formula	space group	case	functional	remark	result
neutral Cu atom interacting with a neutral Lu atom in vacuum	-	energetically lowest electronic state obtained	scalar-relativistic r2SCAN	-	energy of the highest occupied orbital at an internuclear distance of 1.4 Å -3.53 eV; energy of the highest occupied orbital at an internuclear distance of 1.5 Å -3.37 eV; energy of the highest occupied orbital at an internuclear distance of 1.6 Å -3.60 eV; energy of the highest occupied orbital at an internuclear distance of 1.8 Å -3.27 eV; energy of the highest occupied orbital at an internuclear distance of 2 Å -3.75 eV; energy of the highest occupied orbital at an internuclear distance of 2.2 Å -3.84 eV
hexagonal WC	P-6m2	freestanding (0001) thin film (t = 2.98 nm), conduction along [11-20] at 300 K, 21 layers of atoms, each face ending in tungsten	PBEsol + non-self-consistent spin-orbit coupling on rescaled r2SCAN geometries	not checked against measurements	Sharvin conductance per width GSh/W at a Fermi-level offset of -0.2 eV 15.7 G₀/nm; Sharvin conductance per width GSh/W at a Fermi-level offset of -0.1 eV 14.6 G₀/nm; Sharvin conductance per width GSh/W at a Fermi-level offset of +0.1 eV 11.4 G₀/nm; Sharvin conductance per width GSh/W at a Fermi-level offset of +0.2 eV 10.6 G₀/nm
polar orthorhombic (Pca21) Hf0.5Zr0.5O2 with Ti on 12.5% of the cation sites	-	(111) film at 0% biaxial strain, one quasi-random Hf14Zr14Ti4O64 cell, single domain, axis 1 the long one and 3 along the polarization as counted from fluorite	r2SCAN meta-GGA	not checked against measurements	piezoelectric constant e33 -2.27 C/m2; piezoelectric constant e31 -4.12 C/m2; piezoelectric constant e32 -2.69 C/m2; piezoelectric constant e15 -0.63 C/m2; piezoelectric constant e24 0.61 C/m2
amorphous Al2O3 film surface carrying 7.2 fluorine atoms per nm²	-	reaction Al(Me2amd)3* → Al vacancy + Al(Me2amd)3(g) (Me2amd = N,N'-dimethylacetamidinate) at a top Al atom (originally bonded to 2 O and 2 F), lateral cell area of 1.11 nm²	r2SCAN+rVV10	not checked against measurements; crowded by its periodic images; one patch of a glass that a learned potential made; the surface is metastable, as it has a lower form	etch product desorption energy 3.09 eV
bare C54-TiSi2(001)	-	F atom (in C4F3; bonded to C; one of 3 alike) of reacted hexafluorobutadiene (split into C4F3 (on Si and Ti) and 3 × F (on Ti)), coverage 0.64 per nm²	r2SCAN on r2SCAN+rVV10 geometries	the thin slab distorts; the surface is metastable, as it has a lower form; other products may be lower	Bader charge on F in the ground state -0.65 e; Q_Bader of F (final state, incl. core-hole charge) 0.03 e; core-hole-induced increase in the adsorbate's Bader electron count (overestimates CT) 0.74; CLS_max − CLS_min for F 1s over like atoms (initial state) 0.23 eV
clean NiAl(110) slab	-	Ni atom (bonded to 4 C, and to 2 Ni and 2 Al of the surface) of intact adsorbed Ni(CO)4, 1.08 nm⁻² coverage	PBEsol ΔSCF on r2SCAN+rVV10 geometries	its lab check passed, but had no case like this; partly dissociated, with a bond stretched by over 18%; at best metastable, as a reacted form is lower; less sure for a transition metal in a compound	EB(Ni 2p3/2) (EF = 0, calibrated to one experimental line) 854.16 eV; ΔEB(Ni 2p3/2) relative to the substrate line 1.29 eV
trimethyl(pyrrolidino)silane adsorbed on Ru(0001), with a full layer of H in fcc hollows	-	non-dissociative adsorption, θ = 0.99 nm⁻²	rev-vdW-DF2	not checked against measurements	Ead (negative values indicate attraction to the surface) -0.71 eV
Cs adatom on free-standing graphene with a 21.8° tilt grain boundary of pentagon-heptagon pairs	-	-	r2SCAN+rVV10	this method missed its lab check	binding energy at the most stable site, relative to the free atom (positive = bound) 2.22 eV; energy at the top of the pass-through barrier, relative to the atom far from the sheet 13.86 eV; energy change on moving one Cs atom from the bulk to its most stable site -1.44 eV; transition-state energy for passing through the sheet, relative to bulk Cs 14.64 eV; most favorable site energy, adatom on the perfect sheet as reference -0.48 eV; energy at the top of the pass-through path measured from the adatom state on the pristine monolayer 15.61 eV
cubic Al	Fm-3m	Ti_Al–S_Al pair (with S off-center), periodic simulation cell of 108 sites	RPBE on rescaled r2SCAN geometries	not checked against measurements; takes r2SCAN's k-mesh correction, which is too large for this functional; may include binding to the vacancy beside S; the interaction reaches far, so further shells and periodic images may matter; only an order of magnitude, with no vibrational entropy	log₁₀ K_pair at 100 °C (dilute-limit equilibrium ratio of pair concentration to the product of isolated-solute concentrations, all per host atom) 3.3; log₁₀ K_pair at 400 °C (dilute-limit equilibrium ratio of pair concentration to the product of isolated-solute concentrations, all per host atom) 2.3
polar Pca2₁ phase of ZrO2 with 6.25 cat.% Ce	-	epitaxial constraint: polar phase (001), biaxial strain -1%, orientation of lowest energy for this phase, 1 SQS, Zr30Ce2O64	r2SCAN+rVV10	-	effective coordination of Ce atoms 6.7; average bond distance of Ce to its bonded neighbors 2.258 Å; effective coordination of Zr atoms 6.8; average bond distance of Zr to its bonded neighbors 2.141 Å; effective coordination of O atoms 3.4; average bond distance of O to its bonded neighbors 2.145 Å
the aqueous cleavage of the Si-O bond of SiF3-OSO2OH (a cluster model of SiO2 in sulfuric acid) by H3PO4	-	3 further explicit waters, etchant at 1 mol/L, associative path	ωB97M-V/SMD//B3LYP-D4	this method missed its lab check	relative Gibbs energy of the post-reaction complex (25 °C, separated reactants as zero) -43.0 kJ mol⁻¹
breakdown of Ir(CH3)(CO)3 already adsorbed on Al/Ir-terminated IrAl(110) into Ir(CO)3* and CH3*	-	-	optB88-vdW//rev-vdW-DF2	the same calculation in rev-vdW-DF2 missed its lab check	intrinsic activation energy of the surface step, from the adsorbed reactant 1.04 eV
NbCl5 + H2O2 → Nb(OOH)Cl4 + HCl (gas-phase protonolysis)	-	-	transition-state theory with Eckart tunneling on PBE0-D3(BJ)//ωB97X-D3(BJ)	the same calculation in ωB97M-V missed its lab check on rates	base-10 logarithm of the limiting high-pressure rate constant k∞ in cm³ molecule⁻¹ s⁻¹ at 100 °C -16.2; base-10 logarithm of the limiting high-pressure rate constant k∞ in cm³ molecule⁻¹ s⁻¹ at 200 °C -15.7; base-10 logarithm of the limiting high-pressure rate constant k∞ in cm³ molecule⁻¹ s⁻¹ at 300 °C -15.3; base-10 logarithm of the limiting high-pressure rate constant k∞ in cm³ molecule⁻¹ s⁻¹ at 400 °C -15.0
In-Ga-Zn oxide (amorphous, 4:1:1 metal atomic ratio)	-	In atom (bonded to 6 O at 2.11 to 2.40 Å), pristine, quenched model 3	HSE06 on r2SCAN geometries	such values missed their lab check, which had only other elements; a learned potential made the glass	¹¹⁵In NMR quadrupolar coupling parameter C_Q 87 MHz
CaCu4In	F-43m	-	HSE06 hybrid DFT	not checked against measurements	combined area of the spin-up and spin-down Fermi surfaces 26.8 Å⁻²; average Fermi velocity 7.41 ×10⁵ m/s; density of states at the Fermi level 0.432 states/(eV atom)
c-Si	-	Se–Ga defect pair (Se_Si–Ga_Si), charge +1, atom: Si with 3 Si at 2.35 to 2.36 Å and 1 Se at 2.46 Å, 2.5 Å from the defect	r2SCAN ΔSCF	such values missed their lab check; one k-point can split like atoms by about 0.3 eV; the frozen core may make Si's shifts 10 to 20% too large	ΔEB(Si 2p) relative to the perfect crystal 1.16 eV; initial-state term of ΔEB(Si 2p) (defective minus perfect crystal) 1.20 eV; final-state contribution to the Si 2p core-level shift relative to the perfect crystal -0.04 eV
near-interface Si dangling-bond defect backed by one N and two C at nitrided SiO2 on 4H-SiC(11-20)	-	0.6 Å into the 4H-SiC from interface 1, total charge 0, reaction: Si• + H2O → Si-OH + H	RPBE	one path at one site in one model; an end point may not be fully relaxed; more than one step, with one saddle converged; not checked against measurements	forward activation energy 0.89 eV
gas-phase reaction SbEt3 + HF → SbEt2F + C2H6	-	-	PBE0-D3(BJ)	not checked against measurements	reaction enthalpy at 298 K -74.8 kJ mol⁻¹; molar reaction entropy Δ_rS_m at 298 K and 1 bar 21 J/(mol K)
gaseous ZrCl2(OtBu)⁺	-	singlet, cation of: (tert-butoxo)dichlorozirconium	ωB97X-D3(BJ)	-	zero-point energy 3.514 eV
amorphous InGaZnO4 with a low mass density of 4.75 g cm⁻³	-	In atom (bonded to 5 O; 3.92 Å from the defect) at an O vacancy (charge 0; the missing O was bonded to 2 In, 1 Ga and 1 Zn; nearest metals Zn at 1.8 Å, Ga at 1.9 Å, In at 2.6 Å, In at 2.6 Å and Ga at 3.3 Å)	HSE06 on r2SCAN geometries	such values missed their lab check, which had only other elements; a learned potential made the glass; the sign means little, as η is near 1	¹¹⁵In NMR quadrupolar coupling parameter C_Q -244 MHz
second intermediate in the aqueous cleavage of the Si-N bond of Si(OH)3-NH2 (a cluster model of silicon nitride) by OH⁻ with N(CH3)4⁺	-	3 further explicit waters, etchant at 1 mol/L, its parts already together, associative path; at this point: adduct	B3LYP-D4/C-PCM	-	Si(central)–N(leaving) bond length 2.019 Å
zb-Al0.67Sc0.33N:Ti with Ti on 6.25% of cation sites and compensating cation vacancies on 2.08%	-	no applied stress, one SQS realization with cell contents Al28Sc16Ti3N48	HSE06 on r2SCAN+rVV10 geometries	not checked against measurements	ΔE relative to wurtzite 125.8 meV per formula unit
indium gallium oxide (amorphous, 2 In per 1 Ga)	-	Ga atom (bonded to 4 O; to 5 O without the defect; 2.49 Å from the defect) at an O vacancy (charge 0; the missing O was bonded to 1 In and 2 Ga; nearest metals In at 1.7 Å, Ga at 1.8 Å, Ga at 2.5 Å, Ga at 3.3 Å and In at 3.4 Å)	r2SCAN meta-GGA	such values missed their lab check; a learned potential made the glass; includes a lasting rearrangement of the glass	NQCC C_Q for Ga-71 21.5 MHz; quadrupolar asymmetry parameter ηQ 0.66
aqueous [Sb(C5H7O2)(OH)2]	-	seesaw, singlet, ligand bound by 2 carbonyl O; ligand, in any protonation state: acetylacetonate	B3LYP-D4/C-PCM with no outer waters	-	shortest bond length from Sb to the ligand's carbonyl O 2.110 Å; longest bond length from Sb to the ligand's carbonyl O 2.391 Å; shortest Sb–O(hydroxide) distance 2.017 Å; longest Sb–OH bond 2.045 Å
clean (111) surface of copper	-	inhibitor layer of acetylacetone (enol) (bound by Hacac → C5H7O2* + ½ H2), lateral cell area: 1.48 nm²	optB88-vdW//r2SCAN+rVV10	r2SCAN+rVV10 missed its lab check on layers' densities and losses	saturation coverage, until sites run out or further molecules gain over 0.5 eV less than the first 3.4 molecules per nm²
gaseous AgF2	-	name: silver difluoride	B2GP-PLYP-D3(BJ)//ωB97X-D3(BJ)	not checked against measurements	vertical first electron affinity 4.44 eV; adiabatic electron affinity 4.64 eV; vertical photodetachment energy of the anion 4.97 eV
anatase TiO2	-	(100) film at +2% biaxial strain, space group Imma, the ideal anatase cell's axes	r2SCAN+rVV10	this method missed its lab check; r2SCAN+rVV10 missed a lab check of how strain shifts anatase's soft mode	soft-mode wavenumber along a 273 cm⁻¹; frequency of the b-polarised soft phonon 187 cm⁻¹; soft phonon frequency for polarization along c 325 cm⁻¹; soft-mode fraction of the ionic dielectric constant along a 0.75; soft-mode fraction of the ionic dielectric constant along b 0.93; fraction of the c-axis ionic permittivity due to the soft mode 0.99
zincblende Ge0.5Si0.5	F-43m	O substituting for Ge (O_Ge), ordered structure, neutral defect, O relaxed off-site, resembling an interstitial–vacancy pair, defect concentration 1×10²⁰ cm⁻³	HSE06 (partly with r2SCAN force constants) + T-matrix and Boltzmann transport	the same calculation in r2SCAN missed its lab check; from a small supercell, whose images affect the defect strongly; the real, disordered material conducts heat much less well	lattice thermal conductivity reduction at 300 K 74 %; defect-induced thermal resistivity at 300 K 22 m K/kW
reactant complex of the gas-phase reaction Hf(CH3)2Cp2 + Si(O)(OSiH3)2 → Hf(OSi(CH3)(OSiH3)2)(CH3)Cp2	-	singlet; second reactant: a molecular model of a silanone, which is an Si=O; surface modeled: silica	ωB97X-D3(BJ)	-	entropy relative to the separated reactants at 298 K and 1 bar -201.9 J/(mol K); sum of Hirshfeld charges on the atoms of the first reactant 0.53 e
S⁺ production in the gas phase through e⁻ + SF → S⁺ + F + 2e⁻	-	-	r2SCAN-D4//ωB97X-D3(BJ)	not checked against measurements	0 K thermochemical limit for the reaction 14.09 eV
the reaction cyclo[C(CCH)CHCHCHCHCH]* + O* → cyclo[C(CCH)CCHCHCHCH]* + OH* on Mo(110)	-	-	RPBE//rev-vdW-DF2	not checked against measurements	reaction energy E_rxn, non-interacting separate adsorbates 1.31 eV
cyclic C(CHC)CCHCHCH adsorbed on Al-terminated RuAl(100)	-	-	rev-vdW-DF2	-	q_Bader(ads) -2.82 e; ΔWF on adsorption, 1.07 nm² per adsorbate 0.50 eV; maximum harmonic vibrational wavenumber of the adsorbate 3108 cm⁻¹